Compound	Case	Theory	Remark	Closest-contact distance between adsorbate Si and surface O atoms not bonded to each other [Å]
trisilylamine adsorbed on GaN(0001), with OH on three in four of the top Ga atoms and H2O on the rest	coverage 0.95 per nm², intact	r2SCAN+rVV10	the slab has an unscreened polarization field; the surface is metastable, as it has a lower form	3.19